DFT results

## crystalline TaTiN2/a-Al2O3
r2SCAN results
remark: a learned potential made the glass
Φ_m of the separated electrode: 4.995 eV
rigid work of separation: 0.833 J/m^2

## largely disordered IrLa/a-Al2O3, interfacial oxygen 2 nm⁻²
r2SCAN results
remark: a learned potential made the glass
Φ_m of the separated electrode: 2.818 eV
rigid work of separation: 3.181 J/m^2

## Nb3Mg/a-Al2O3
r2SCAN results
remark: a learned potential made the glass
Φ_m of the separated electrode: 3.455 eV
rigid work of separation: 2.130 J/m^2

## crystalline Mo3WN4/a-Al2O3, interfacial oxygen 4.5 nm⁻²
r2SCAN results
remark: a learned potential made the glass
Φ_m of the separated electrode: 5.578 eV

## crystalline WAlC2 on amorphous ZrO2
r2SCAN results
remark: a learned potential made the glass
Φ_m of the separated electrode: 3.903 eV
rigid work of separation: 2.175 J/m^2

## crystalline Ta3Hf/a-ZrO2, interfacial oxygen 4.5 nm⁻²
r2SCAN results
remark: a learned potential made the glass
Φ_m of the separated electrode: 4.436 eV
rigid work of separation: 3.395 J/m^2

## Mg/a-HfSiO4
r2SCAN results
remark: a learned potential made the glass
Φ_m of the separated electrode: 3.519 eV

## Tl/a-HfSiO4
r2SCAN results
remark: a learned potential made the glass
Φ_m of the separated electrode: 3.488 eV
rigid work of separation: 0.185 J/m^2